DFT results

Formula	Space group	System	Method	Remark	Vacancy-induced Δμ_tot [Bohr magnetons]
orthorhombic GaCd₂AgSe₂S₂	#42	neutral Cd-site vacancy (V_Cd)	r²SCAN+rVV10	unsure	0.00
monoclinic RuAsTe	#14	neutral As-site vacancy (V_As)	r²SCAN+rVV10	-	1
Mg2SnSe4	I-4	neutral Se vacancy	r²SCAN+rVV10	-	0.00
monoclinic SnHfO₄	#13	neutral O-site vacancy (V_O)	r²SCAN	-	0.00
monoclinic V₄AgO₁₀	#8	neutral O-site vacancy (v_O)	r²SCAN	-	2
orthorhombic GaSc₂P	#63	neutral Ga-site vacancy (V_Ga)	r²SCAN	-	0.99
La2Au12Ga7	P-6	neutral Ga vacancy	r²SCAN	-	0.00
Y4IrCu3	Pmm2	neutral Y vacancy	r²SCAN	-	0.00
LaAgO2	R-3m	neutral O vacancy	HSE	-	0.00
rhombohedral Mg₄TeSe₃	#160	neutral Se-site vacancy (V_Se)	r²SCAN+rVV10	-	0.00
rhombohedral TiHf₃C₄	#166	neutral C-site vacancy (V_C)	r²SCAN	-	0.00
Sr4Hf3SnO12	P-1	neutral Hf vacancy	r²SCAN	-	0.00
tetragonal CdMgSe₂	#122	neutral Mg-site vacancy (V_Mg)	r²SCAN+rVV10	-	0.00
cubic Ni₇GdO₁₂	#204	neutral O-site vacancy (V_O)	r²SCAN	-	0.14
orthorhombic NdPS	#62	neutral S-site vacancy (V_S)	r²SCAN+rVV10	4f moments left out	0.00
rhombohedral lithium thioindate (LiInS₂)	#166	neutral S-site vacancy (V_S)	r²SCAN+rVV10	-	0.00
FeIrO4	I41md	neutral O vacancy	r²SCAN	-	0.03
monoclinic Sc₂GeO₅	#15	neutral O-site vacancy (V_O)	r²SCAN	-	0.00
monoclinic Rb₂Sn₂NH₃	#14	neutral Sn-site vacancy (V_Sn)	r²SCAN+rVV10	-	0.00
tetragonal PbPt₂Tb₂	#127	neutral Tb-site vacancy (V_Tb)	r²SCAN	4f moments left out	0.00
Sr2ScRuO6	C2/m	neutral O vacancy	r²SCAN	-	1.17
triclinic calcium pyrovanadate (Ca₂V₂O₇)	#2	neutral O-site vacancy (v_O)	r²SCAN	-	2
Mn3TeO6	R-3	neutral O vacancy	r²SCAN+U	-	0.00
monoclinic Nb₂NiMg₂O₈	#15	neutral O-site vacancy (V_O)	r²SCAN	-	-2